DFT results

According to transition-state theory on ωB97M-V//r2SCAN+rVV10, the reaction O-H* + MoO2Br2 → O-MoOBr2(OH)* on amorphous HfO2 with 6.7 OH/nm² (1.19 nm² supercell, gas pressure 10 Pa) (remark: r2SCAN+rVV10 missed its lab check on sticking probabilities; one patch of a glass that a learned potential made; the product can fall back, so it assumes a further step that takes 1 s) has a log10 of the net turnover frequency in s⁻¹ at 150 °C, neglecting competing reactions of -4.7, a log10 of the net turnover frequency in s⁻¹ at 250 °C, neglecting competing reactions of -3.7, a log10 of the net turnover frequency in s⁻¹ at 350 °C, neglecting competing reactions of -3.1 and a log10 of the net turnover frequency in s⁻¹ at 450 °C, neglecting competing reactions of -3.4.
At the ωB97M(2)//PBE0-D3(BJ) level, the gas-phase reaction ZnCl(NHMe) → ZnCl + NHMe (remark: not checked against measurements) shows an enthalpy of bond dissociation at 298 K of 311.6 kJ mol⁻¹.
According to r2SCAN, a Ga atom (bonded to 4 O; 2.54 Å from the defect) at interstitial H (charge -1; as H on metal; nearest metals Ga at 1.6 Å, Ga at 2.5 Å, Ga at 2.6 Å, Ga at 2.8 Å and Ga at 3.7 Å) in amorphous Ga2O3 (remark: not checked against measurements; a learned potential made the glass; usually not the lowest form at this charge; includes a lasting rearrangement of the glass; without the cell's charged background, about 0.2 eV higher per unit of positive charge; with the core hole its sign may differ) has an initial-state Ga 1s core-level binding energy shift relative to the Ga average in the defect-free film of 0.32 eV and an initial-state gallium 1s core-electron binding energy minus that of the same atom without the defect of 0.05 eV.
According to HSE06 on r2SCAN geometries, an O atom (bonded to 1 Ga and 2 Zn; 1.85 Å from the defect) at interstitial H (charge +1; as a hydroxyl; nearest metals Ga at 2.3 Å, Ga at 2.4 Å, Zn at 2.6 Å, Zn at 2.6 Å and Ga at 2.9 Å) in amorphous form of InGaZnO4 (remark: such values missed their lab check; a learned potential made the glass) has an oxygen-17 quadrupolar coupling C_Q of -4.90 MHz.